{"formula": "bismuth telluroiodide (BiTeI)", "sg": "#164", "xc": "optB86b-vdW", "crystal density [g/cm3]": 6.72, "experimental value": "BiTeI (P3m1): density 6.91 g/cm³"}
{"formula": "Ba5As3", "sg": "#193", "xc": "r²SCAN+rVV10", "crystal density [g/cm3]": 5.13, "energy above the convex hull of competing phases [meV per atom]": -20, "energy of cohesion [eV per atom]": 3.83}
{"formula": "CaZnGa", "sg": "#44", "xc": "DFT (PBEsol)", "crystal density [g/cm3]": 4.82, "density of states at the Fermi energy [per eV per atom]": 0.36}
{"formula": "SrZn2Ga2", "sg": "#139", "xc": "r2SCAN meta-GGA", "crystal density [g/cm3]": 5.91, "energy above the convex hull of competing phases [meV per atom]": -1, "energy of cohesion [eV per atom]": 2.50, "density of states at the Fermi energy [per eV per atom]": 0.31}
{"formula": "antiperovskite Cr3GaN", "case": "spin-restricted", "xc": "r2SCAN meta-GGA", "crystal density [g/cm3]": 7.29, "energy of cohesion [eV per atom]": 3.73, "density of states at the Fermi energy [per eV per atom]": 0.991}
{"formula": "SrPb(CN2)2", "sg": "R-3m", "xc": "r2SCAN meta-GGA", "crystal density [g/cm3]": 4.50, "energy of cohesion [eV per atom]": 5.32}
{"formula": "WRe2B", "sg": "#63", "xc": "r2SCAN meta-GGA", "crystal density [g/cm3]": 18.71, "energy above the convex hull of competing phases [meV per atom]": -34, "energy of cohesion [eV per atom]": 7.56, "density of states at the Fermi energy [per eV per atom]": 0.43}
{"formula": "RbAgTa2O6", "sg": "#225", "xc": "r2SCAN meta-GGA", "crystal density [g/cm3]": 8.48, "energy of cohesion [eV per atom]": 6.18}